Simulation summary

crystal & symmetry & system & functional & remark & log₁₀ c$_v$ for 50% Cl trapping at 100 °C (c$_v$ in vacancies per host atom) & log₁₀ c$_v$ for 50% Cl trapping at 400 °C (c$_v$ in vacancies per host atom) & log₁₀ c$_v$ for 50% Cl trapping at 800 °C (c$_v$ in vacancies per host atom) \\
\hline
tetragonal C1 N1 Ti2 & #141 & one Cl atom captured by the Ti monovacancy & r2SCAN+rVV10 on rescaled r2SCAN geometries & not checked against measurements; the lowest interstitial has a host atom off its site, which may take a high barrier to reach; in the undisturbed crystal it would dissolve less, bind to vacancies much more strongly and perhaps move faster; the small cell strains the interstitial, raising its energy & -77.6 & -43.0 & -26.9 \\
TiB2 & P6/mmm & Cl trapped at a vacancy of Ti & DFT (r2SCAN) & not checked against measurements & -92.9 & -52.1 & -33.2 \\